compound	system	method	nearest surface Ru distance from adsorbate O [Å]	C-H bond length of the adsorbed species [Å]	C-O bond length of the adsorbed species [Å]	O-H bond length of the adsorbed species [Å]
CH3OH adsorbed on Ru(10-15) precovered with 1.8 acac per nm²	1.69 nm² cell, acac: acetylacetonate	rev-vdW-DF2	2.20	1.10	1.45	0.99